{"compound": "orthorhombic perovskite GaYO3", "method": "DFT-r2SCAN", "hole mass (harmonic mean over directions) [m_e]": 1.214}